Computed values

| Crystal | Space group | Theory | Remark | Formation energy [eV per atom] | experiment |
|---|---|---|---|---|---|
| nevskite (bismuth monoselenide) | P-3m1 | r2SCAN+D4 | doubtful: it includes the strain energy of another functional's geometry | -0.36 | formation enthalpy -44 kJ/mol (298.15 K, solution calorimetry) |
| TiZr3O8 | Amm2 | PW91 | doubtful: it includes the strain energy of another functional's geometry | -3.49 | - |
| CuLuPF | R3m | DFT (PBE) | - | -1.70 | - |
| GeSiO4 | P-6m2 | LAK | doubtful: it includes the strain energy of another functional's geometry | -2.38 | - |
| SiTeO4 | Cmmm | DFT (PBEsol) | - | -1.57 | - |
| MgSn5O6 | P4mm | PBE+D3(BJ) | - | -1.51 | - |
| Pb2AlPd3I2 | Imm2 | PET-OMat-S (machine-learned potential) | doubtful: it includes the strain energy of another functional's geometry | -0.29 | - |
| TiNi4GeO8 | F-43m | DFT (PBEsol) | not the ground state | -1.40 | - |
| TaVGe2Si2 | C2 | vdW-DF-cx | - | -0.29 | - |
| Ge3Hf3N8 | R-3m | DFT (PBE) | doubtful: it includes the strain energy of another functional's geometry | -0.64 | - |
| GeGaSbSe4 | I-4m2 | DFT-LDA | doubtful: it includes the strain energy of another functional's geometry | -0.17 | - |
| PtHfGe2 | Pmn21 | r2SCAN meta-GGA | - | -0.53 | - |
| Nb2WZrSe8 | Imm2 | LAK | doubtful: it includes the strain energy of another functional's geometry | -0.80 | - |
| matlockite-type CaFI | P4/nmm | DFT (PBEsol) | - | -2.91 | - |
| GaInS2 | R3m | MACE-MPA-0+D3(BJ) (machine-learned potential) | - | -0.65 | - |
| Ti2YKO6 | P4/mmm | TPSS | doubtful: it includes the strain energy of another functional's geometry | -3.06 | - |